Crystal; Space group; Functional; Remark; Energy of formation [eV per atom]
rhombohedral ZnSc₂SnO₆; R3; PBEsol; -; -2.60
orthorhombic MgWMn₂B₄; Pmmm; HSE06; -; 0.18
orthorhombic TaCoIrAl₅; Pmm2; MACE-MPA-0 (machine-learned potential); -; -0.41
monoclinic Mo₃Se₅Te; Cm; r²SCAN+D3(BJ); doubtful: it includes the strain energy of another functional's geometry; -0.67
orthorhombic Ta₅Os; Cmmm; MACE-MPA-0 (machine-learned potential); -; -0.20
rhombohedral Y₄PdCu₂Zn; R-3m; vdW-DF-cx; -; -0.43
monoclinic TiMo₄Al; C2/m; BEEF-vdW; doubtful: it includes the strain energy of another functional's geometry; -0.14
tetragonal Ba₂RuPbS₆; P4/mmm; HSE06; doubtful: it includes the strain energy of another functional's geometry; -0.82
orthorhombic Pt₂NiAl₃; Ibam; LDA; -; -0.63
Li2BaPH; Cmcm; SevenNet-0 (machine-learned potential); -; -0.75
tetragonal PrAuAl₃; I4mm; PET-OMat-S (machine-learned potential); -; -0.65
MgZrPd2; P4/mmm; LAK; -; -0.58
orthorhombic Mn₄P₂O₉; Pnma; r²SCAN; -; -2.24
tetragonal MnFe₅Ga₄; P4/mmm; PET-OMat-S (machine-learned potential); -; -0.04
orthorhombic Rh₂Zn₃Pt₃; C222; r²SCAN+SOC; -; -0.32
monoclinic ordered Mg₀.₅Cd₀.₂₅Zn₀.₂₅Se; Cm; vdW-DF-cx; -; -0.94
tetragonal UMn₂Sn₂; I4/mmm; MS0; "not the ground state; doubtful: it includes the strain energy of another functional's geometry"; 0.24
Cu2InAlSSe3; P1; HSE06; -; -0.73
rhombohedral SrCu₃; R-3m; LDA; doubtful: it includes the strain energy of another functional's geometry; 0.02
triclinic ZrTeFI; P1; r²SCAN+D3(BJ)-ATM+SOC; doubtful: it includes the strain energy of another functional's geometry; -1.93
TaNbPt2Se6Te2; P3m1; MS-PBEl; doubtful: it includes the strain energy of another functional's geometry; -0.44
monoclinic LaInMgTeSe₂; Pm; PBEsol; -; -1.11
Ba2CaReO6; I4/m; WC; doubtful: it includes the strain energy of another functional's geometry; -2.62
tetragonal Ba₃ScPt₄; P4/mmm; PBEsol; -; -0.72